Computed values

r2SCAN gives cubic PtIn$_{8}$O$_{8}$ in Fm$\bar{3}$m, #225 an energy of formation of -1.57 eV per atom.